Crystal	Symmetry	Method	E_form [eV per atom]
TaVMoGa4	I-4m2	PBEsol	-0.16